Within HSE, AuIn$_2$ in P4/nmm (remark: doubtful: it includes the strain energy of another functional's geometry) is found to have an E$_f$ of -0.06 eV/atom. Experimentally, AuIn2 (Fm-3m) has a formation enthalpy of -18 kcal/mol (298.15 K). BaYCa$_2$Pt in P4/mmm was studied in HSE (remark: doubtful: it includes the strain energy of another functional's geometry), where its E$_f$ equals -0.47 eV/atom. Within TPSS, HfO$_2$ in Pca2$_1$ (remark: doubtful: it includes the strain energy of another functional's geometry) is found to have an E$_f$ of -3.60 eV/atom. In the lab, HfO2 (monoclinic, P21/c) shows a formation enthalpy of -1144.7 kJ/mol (298 K). Within r²SCAN, YTl2BiSe3S in Pm is found to have an E$_f$ of -1.08 eV/atom. LaZnGaAl$_2$ in Imm2 was studied in mBEEF (remark: doubtful: it includes the strain energy of another functional's geometry), where its E$_f$ equals -0.50 eV/atom. Within rVV10, Sn$_2$Sc$_2$Te$_5$ in P-3m1 is found to have an E$_f$ of -0.74 eV/atom. Within PET-OMat-S (machine-learned potential), Au$_3$Ga$_2$B in Pmm2 is found to have an E$_f$ of 0.19 eV/atom. TaAlB$_4$ in P6/mmm was studied in rVV10 (remark: doubtful: it includes the strain energy of another functional's geometry), where its E$_f$ equals -0.29 eV/atom. β-BaZrP$_2$O$_8$ was studied in HSE, where its E$_f$ equals -2.98 eV/atom. Mg$_2$HgZnTe$_2$Se$_2$ in Pmm2 was studied in r²SCAN, where its E$_f$ equals -0.83 eV/atom. Ba2MgB2S6 in C2/m was studied in WC, where its E$_f$ equals -1.46 eV/atom. Within r²SCAN, InGa5P6 in P-4m2 is found to have an E$_f$ of -0.49 eV/atom.